{"compound": "MoO2Cl2* + SiI3* → MoO2Cl* + SiClI3* over the Mo/Si-terminated (110) surface of the tetragonal polymorph of MoSi2", "method": "r2SCAN+rVV10//rev-vdW-DF2", "remark": "the same calculation in rev-vdW-DF2 missed its lab check", "reaction barrier referenced to the separately adsorbed reactants [eV]": 1.18}
{"compound": "amorphous HfO2 on amorphous In3GaZn2O8", "system": "added F atom (bonded to 2 In at 2.13 to 2.32 Å and 1 Ga at 2.17 Å; 2.8 Å into the amorphous In3GaZn2O8 from the interface) at an O vacancy with added F (charge +1; 2.8 Å into the amorphous In3GaZn2O8 from the interface) in a stack", "method": "r2SCAN ΔSCF on HSE06 geometries", "remark": "atoms' shifts narrowly missed their lab check; one small model of the interface", "F 1s core-level binding energy referenced to the a-In3GaZn2O8 VBM (calibrated against one experimental line) [eV]": 683.87}
{"compound": "bilayer of WSiGeN4 (N-Si-N-W-N-Ge-N from the bottom) on MoSi2N4 in AbBcBbA CaAbAaC stacking", "system": "bottom-up stacking notation, uppercase anions, strained into a commensurate 1×1 cell", "method": "HSE06-D3(BJ) on r2SCAN+rVV10 geometries", "remark": "not checked against measurements", "electrostatic potential of the top vacuum region relative to the bottom one [mV]": -705.6}
{"compound": "beta-Ga2O3", "space_group": "C2/m", "system": "Au on Ga's site, octahedral Ga site, neutral, 1e20 defects/cm³", "method": "r2SCAN + T-matrix and Boltzmann transport", "remark": "this method missed its lab check; the longest shear waves are probably too slow", "mean phonon-defect scattering rate τ⁻¹ at 1 THz from the force-constant perturbation VK alone [ns⁻¹]": 0.23}
{"compound": "zinc-blende GaSb", "space_group": "F-43m", "system": "Ga on the Sb site, charge -2, atom: Ga with 4 Ga at 2.42 to 2.43 Å, part of the defect", "method": "r²SCAN", "net Bader charge on Ga in the ground state [e]": 0.02, "Δq_Bader(Ga) relative to the pristine bulk [e]": -0.29}
{"compound": "amorphous 1:4:1 indium-gallium-zinc oxide", "system": "O atom (bonded to 3 Ga; 3.16 Å from the defect) at interstitial H (charge -1; as a hydroxyl; nearest metals Ga at 2.3 Å, Ga at 2.5 Å, Ga at 2.5 Å, Ga at 2.6 Å and Ga at 2.7 Å)", "method": "r²SCAN", "remark": "not checked against measurements; a learned potential made the glass; it may ionize in a larger cell; metals trap two of the electrons, and in HSE06 such forms are almost never as stable as charge +1; without the cell's charged background, about 0.2 eV higher per unit of positive charge; with the core hole its sign may differ", "initial-state oxygen 1s core-electron binding energy minus its mean value in the film without defects [eV]": 0.44, "initial-state O 1s core-level shift (CLS) from the same atom's binding energy in the pristine structure [eV]": -0.34}
{"compound": "cubic Y2O3", "space_group": "Ia-3", "system": "substitutional Ca impurity at the Y site next to a substitutional Al impurity at the Y site, charge 0, spin 1/2, on the Y site with 6 O at a mean 2.28 Å and the Y site with 6 O at a mean 2.28 Å, about C1 symmetry, nucleus: Al with 4 O at 1.83 to 1.88 Å, part of the defect, 2.86 Å from the atom with the most spin", "method": "HSE06", "remark": "a lower, rearranged state exists; the isotropic part lacks core polarization", "isotropic component of the aluminum-27 hyperfine interaction [MHz]": -6.45, "²⁷Al dipolar hyperfine coupling b (A∥ = a_iso + 2b) [MHz]": 0.37}
{"compound": "Ti", "space_group": "P63/mmc", "system": "Sb diffusing by the vacancy mechanism, occupying the Ti lattice site, associated with a missing Ti atom", "method": "RPBE on r2SCAN geometries", "remark": "not checked against measurements", "in-plane migration barrier, (001) plane [eV]": 0.67, "upper limit on the migration energy for diffusion in all three dimensions [eV]": 0.97, "energy of the highest solute–vacancy exchange transition state above the lowest-energy solute–vacancy pair [eV]": 0.66, "solute–vacancy binding energy (positive = attractive) [eV]": 0.27}
{"compound": "a free-standing (110) film of 4 cation layers cut from rutile (P42/mnm) TiO2", "system": "2×1 cell, with 1 × (O replaced by 2 Cl) on each face per 38 Å² cell", "method": "r2SCAN on r2SCAN+rVV10 geometries", "remark": "not checked against measurements", "surface energy per unit area (mean of both faces, relative to the crystal and free HCl and H2O at 0 K) [J m-2]": 0.32, "E_sub per substitution of 2 Cl for one O on the pristine slab, using HCl and producing H2O (negative when energetically favoured) [eV]": -0.652, "absolute electrostatic potential energy difference between the vacuum regions on either side of the slab [eV]": 0.00}
{"compound": "TiN(100) surface carrying 5.6 adsorbed sulfur atoms per nm², with no adsorbates beforehand", "system": "reaction S(g) → S(surface), cell area 0.71 nm²", "method": "r2SCAN+rVV10", "remark": "not checked against measurements; a rebuilt layer, which a real surface needn't reach", "ΔEr averaged over coverage from 0 to this value [eV]": -3.93}
{"compound": "ZB GaAs", "system": "substitutional Ni impurity at the Ga site, neutral charge state, spin moment 3 μB, defect density 1×10²⁰ cm⁻³", "method": "PBEsol (partly with r2SCAN force constants) + T-matrix and Boltzmann transport", "remark": "the same calculation in r2SCAN missed its lab check; leaves out scattering by the defect's spin or reorientation; from a small supercell, whose images affect the defect strongly; sensitive to a small gap between the defect's levels", "mean defect-induced phonon scattering rate at 0.5 THz [ns⁻¹]": 0.041, "mean defect-induced phonon scattering rate at 1 THz [ns⁻¹]": 0.79, "mean defect-induced phonon scattering rate at 1.5 THz [ns⁻¹]": 5.0, "mean defect-induced phonon scattering rate at 2 THz [ns⁻¹]": 19, "mean defect-induced phonon scattering rate at 3 THz [ns⁻¹]": 31, "mean defect-induced phonon scattering rate at 4 THz [ns⁻¹]": 5.5}
{"compound": "SiHI2 adsorbed on Si-terminated C54-TiSi2(111) precovered with 3.9 (Cp) per nm²", "system": "A = 1.82 nm²", "method": "RPBE//rev-vdW-DF2", "remark": "the same calculation in rev-vdW-DF2 missed its lab check on clean surfaces; the layer rearranges into a higher form than its reference, and a lower one may exist; an adsorbed state may be short-lived; the layer has a lower arrangement that the search missed", "formation energy relative to HI(g), SiH4(g) and H2(g) [eV]": 0.26}